## Ag1 As1 Ba1 (space group P6₃/mmc)
DFT-PBEsol results
calculated energy separation between the highest filled and lowest empty states: 0.000 eV

## β-CrPO₄, substitutional Sn impurity at the P site, with 25% tin
DFT (r2SCAN) results
remark: not the ground state
calculated energy separation between the highest filled and lowest empty states: 0.000 eV

## As, substitutional Te impurity in a sheet, +2% in-plane biaxial strain, 1 in 32 substituted
DFT-PBEsol results
calculated energy separation between the highest filled and lowest empty states: 0.000 eV

## ordered GaAs₀.₇₅Sb₀.₂₅ (space group R3m)
PBEsol+D3 results
calculated energy separation between the highest filled and lowest empty states: 0.000 eV

## GeSb2S4 (space group R3m), I substituting for S (site 3 of 4), 1 in 16
rev-vdW-DF2 results
calculated energy separation between the highest filled and lowest empty states: 0.000 eV

## ordered Sn₀.₂₅Si₀.₂₅Ge₀.₅ (space group P4̄m2), substitutional B impurity at the Si site, with 25% boron
DFT (r2SCAN) results
calculated energy separation between the highest filled and lowest empty states: 0.000 eV

## C1 Ge2 Si2 Sn1 (space group P3m1), substitutional Sb impurity at the Ge site (next to 3 Si and 1 Sn), 1 out of 8
LAK results
calculated energy separation between the highest filled and lowest empty states: 0.000 eV

## ordered CdS₀.₂Te₀.₈ (space group R3m), substitutional Sb impurity at the Te site (site 1 of 4), with 8.33% antimony
DFT (LDA) results
calculated energy separation between the highest filled and lowest empty states: 0.000 eV

## Al1 As6 In5 (space group P3m1), neutral vacant In site (site 5 of 5), 36-atom simulation cell
DFT (LDA) results
calculated energy separation between the highest filled and lowest empty states: 0.000 eV

## GeSi7 (space group R3m), Ga substituting for Ge, 1 in 4
GFN1-xTB (tight binding) results
calculated energy separation between the highest filled and lowest empty states: 0.000 eV

## K1 O3 Pd2 (space group R3̄m), neutral vacant O site, 24-atom simulation cell
DFT-PBEsol results
calculated energy separation between the highest filled and lowest empty states: 0.048 eV

## S1 Se3 Sn1 Zr1 (space group P3m1), substitutional Sb impurity at the Se site (site 3 of 3), 8.33% Sb-doped, under +2.4% (0001) epitaxial strain
rev-vdW-DF2 results
calculated energy separation between the highest filled and lowest empty states: 0.000 eV